Crystal & Case & Method & Remark & a_iso(¹¹B) [MHz] & Axial part b of the boron-11 hyperfine tensor (where A∥ = a + 2b) [MHz] \\
\hline
h-BN & defect pair of a B-on-N antisite defect and a substitutional C impurity at the N site, at the measured lattice, charge 0, spin 1/2, about C1 symmetry, nucleus: B with 2 N at 1.43 to 1.45 Å and 1 C at 1.54 Å, 2.56 Å from the atom with the most spin & DFT-HSE06 & in a test radical the isotropic part was over 25% off the all-electron value & 11.7 & 2.02 \\